SrBaTe2 in #160, neutral Te-site vacancy (site 2 of 2), 28-atom host supercell, chemical potentials taken from the elemental phases by DFT (r2SCAN) -> formation enthalpy 4.63 eV
CuCaAs(110) slab in #109, slab thickness = 4.3 Å by DFT (LDA) -> CBM depth below vacuum 3.81 eV
BiSb3Se4Te2 in #8, 2D slab, layer count 2 by HSE06@PBE -> computed minimum direct band gap 1.079 eV
alpha-Li2O(110) slab, slab thickness = 11.3 Å by DFT (PBEsol) -> CBM depth below vacuum 1.39 eV
Cr5NaSe8 in #12, neutral Se-site vacancy (site 4 of 4), 28-atom host supercell, chemical potentials taken from the elemental phases by DFT (r2SCAN) -> formation enthalpy 2.24 eV
CuPdP2O7 in #5, neutral Kr at an interstitial site, 33-atom host supercell, chemical potentials taken from the elemental phases by BEEF-vdW (remark: not the ground state; doubtful: it includes the strain energy of another functional's geometry) -> formation enthalpy 2.44 eV
Sb4As2Se2S in C2/m by DFT (LDA) -> mean density of states in a window of roughly ±0.4 eV centred on EF 0.198 states/eV per atom
ZnPd4Sc2Y in #166, Zn-site Ga, substitution level 1/4 by GAM -> mean density of states in a window of roughly ±0.4 eV centred on EF 0.727 states/eV per atom
HgZrS2(100) slab in #15, slab thickness = 6.2 Å by DFT (r2SCAN) -> ionization energy 5.74 eV
Cu3PS4 in #121 by DFT (PBEsol) -> threshold energy for strong absorption (10 per micrometer) 1.598 eV, 589 nm reflectivity 30.69 %, refractive index n (λ = 589 nm) 3.330, optical extinction coefficient at a wavelength of 589 nm 0.685, refractive index n (λ = 193 nm) 2.413, optical extinction coefficient at a wavelength of 193 nm 1.580
Ba2NiN2 in I4/mmm by SevenNet-0 (machine-learned potential) -> formation energy per atom -0.49 eV atom⁻¹
Pd4WV in #123 by DFT (r2SCAN) -> mean density of states in a window of roughly ±0.2 eV centred on EF 0.836 states/eV per atom